Simulation summary

neutral Ga atom interacting with a neutral Te atom in vacuum, b = 0 trajectory on the lowest electronic state found, as a function of relative translational energy
functional: scalar-relativistic CCSD(T)
remark: not checked against measurements
classical turning point at 1 eV: 1.867 Å
classical turning point at 3 eV: 1.785 Å
classical turning point at 10 eV: 1.614 Å
classical turning point at 30 eV: 1.391 Å
classical turning point at 100 eV: 1.120 Å
classical turning point at 300 eV: 0.890 Å

BH adsorbed on F-precovered Rh(111) with 13.9 F atoms per nm², periodic surface cell of 1.01 square nanometres
functional: rev-vdW-DF2
remark: this method missed its lab check on clean surfaces; an adsorbed state may be short-lived
formation energy relative to BH₃(g) and H₂(g): -0.78 eV
change in adsorption energy relative to the clean surface (positive = weaker binding): 1.18 eV

reaction Ta(CH3NCH2)(N(CH3)2)* → Ta(N(CH3)2)* + CH3NCH2* on N-terminated ε-TaN(10-11)
functional: RPBE//rev-vdW-DF2
remark: this method puts whole depositions too far uphill
ΔE of reaction with adsorbates at infinite separation: -0.30 eV

dissociative electron attachment to gas-phase SnBrI yielding SnI⁻ + Br
functional: B2GP-PLYP-D3(BJ)//ωB97X-D3(BJ)
remark: not checked against measurements
E_th (thermochemical, 0 K): 1.86 eV